Computed values

Formula & Space group & Case & Theory & Remark & Result \\
\hline
α-cristobalite SiO$_2$(101) slab with single (Q3) silanols at a coverage of 4.9 nm⁻² & - & C atom (in C11H24N3Zr; bonded to H, 2 C and Zr; one of 5 alike) of reacted ZrCp(NMe2)3 (turned into C11H24N3Zr (with H from the slab, on O)), coverage 0.61 per nm² & PBEsol ΔSCF on r2SCAN+rVV10 geometries & not checked against measurements; other products may be lower & core-level C 1s binding-energy shift (relative to C bonded to H, 2 C and Zr in gaseous ZrCp(NMe2)3) 0.52 eV \\
Si(100)-(2×1):H with H–Si–Si–H dimers & - & C atom (in C4F5; bonded to 2 C, and to Si of the surface) of reacted hexafluorobutadiene (split into C4F5 (on Si) and F (on Si)), coverage 0.85 per nm² & HSE06 ΔSCF on r2SCAN+rVV10 geometries & not checked against measurements; other products may be lower & core-level C 1s binding-energy shift (relative to C bonded to 2 C and F in gaseous C4F6) -4.77 eV \\
clean Ru(0001) surface & - & C atom (bonded to 2 H and 2 C) of intact adsorbed 3-hexyne, coverage 0.99 per nm² & RPBE ΔSCF on r2SCAN+rVV10 geometries & not checked against measurements & core-level C 1s binding-energy shift (relative to C bonded to 2 H and 2 C in gaseous hexyne, after adding the adsorbate-free surface's work function) -1.67 eV \\
clean Mo(110) surface & - & C atom (bonded to H, 2 C and Co, and to Mo of the surface) of intact adsorbed CoCp2, coverage 0.89 per nm² & PBEsol ΔSCF on r2SCAN+rVV10 geometries & not checked against measurements; partly dissociated, with a bond stretched by over 18% & carbon 1s core-electron binding energy shift (ΔCEBE) from C bonded to 4 H in gaseous CH$_4$, after addition of the work function of the surface without adsorbate -1.48 eV \\
alpha-Al2O3 & R-3c & C on Al's site next to Zn on Al's site, charge 0, atom: C with 3 O at 1.28 to 1.32 Å, part of the defect & r2SCAN ΔSCF & such values missed their lab check; less sure, as charge may have moved towards the hole & C 1s core-level binding energy shift relative to substitutional C on the Al site in charge state +1 -0.50 eV; final-state relaxation contribution to the C 1s BE shift (reference: C on the Al sublattice at charge +1) 0.00 eV \\
bare monoclinic-phase HfO$_2$ ($\bar{1}$11) substrate & - & C atom (bonded to 3 C and Ru; one of 2 alike) of intact adsorbed Ru(EtCp)2, coverage 0.76 per nm² & HSE06 ΔSCF on r2SCAN+rVV10 geometries & not checked against measurements & core-level C 1s binding-energy shift (relative to C bonded to 3 C and Ru in gaseous Ru(EtCp)2) 0.18 eV \\
bare RuAl (110) substrate & - & C atom (in C2H5; bonded to 3 H and C, and to Ru of the surface; one of 2 alike) of reacted GaEt3 (split into C2H5Ga (on Al and Ru) and 2 × C2H5 (on Ru)), coverage 1.00 per nm² & RPBE ΔSCF on r2SCAN+rVV10 geometries & not checked against measurements; other products may be lower & C 1s core-level shift vs. C bonded to 3 H and C in gaseous TEGa (adsorbate-free surface work function added) -0.43 eV \\
clean Ir(111) surface & - & C atom (in CO; bonded to O, and to Ir of the surface; one of 2 alike) of reacted Cr(CO)6 (split into C4CrO4 (on Ir) and 2 × CO (on Ir)), coverage 0.98 per nm² & RPBE ΔSCF on r2SCAN+rVV10 geometries & not checked against measurements; other products may be lower & ΔBE(C 1s) vs. C bonded to O and Cr in Cr(CO)$_6$(g), bare-surface work function added -1.91 eV \\
bare TiN (100) substrate & - & C atom (in C5H5; bonded to H and 2 C, and to Ti of the surface; one of 2 alike) of the adsorbed product of the step RuCp2 → Ru(C5H5)* + C5H5*, coverage 0.86 per nm² & RPBE ΔSCF on r2SCAN+rVV10 geometries & not checked against measurements; the product may have lower forms & work-function-corrected C 1s BE shift (adsorbate-free surface Φ added) relative to C bonded to H, 2 C and Ru in gas-phase Ru(C5H5)2 -3.04 eV \\
bare NiAl (110) substrate & - & C atom (bonded to 2 H, C and Ga; C-C 1.52 Å, C-Ga 2.10 Å; one of 2 alike) of intact adsorbed GaEt3, coverage 1.08 per nm² & PBEsol ΔSCF on r2SCAN+rVV10 geometries & not checked against measurements; at best metastable, as a reacted form is lower & core-level C 1s binding-energy shift (relative to C bonded to 2 H, C and Ga in gaseous GaEt3, after adding the adsorbate-free surface's work function) -1.34 eV \\
amorphous Si3N4 with 4.3 NH2 and 4.3 NH per nm² & - & C atom (bonded to 3 H and N; C-N 1.46 Å) of intact adsorbed Zr(NMe2)4, coverage 0.86 per nm² & PBEsol ΔSCF on r2SCAN+rVV10 geometries & not checked against measurements; one small patch, and a learned potential made the glass; the surface is metastable, as it has a lower form; partly dissociated, with a bond stretched by over 18%; a bond of the surface opens & C 1s core-level shift relative to C bonded to 3 H and N in gas-phase Zr(NMe2)4 -1.89 eV \\